First-principles data

With PET-MAD corrected by r2SCAN, by classical dynamics, we obtain for tetragonal TlCu5Se3 (space group P4/mmm, no. 123) (temperature: 800) a mean linear thermal expansion from 300 K to 800 K in dynamics under a potential corrected by DFT of 30.3 10⁻⁶/K.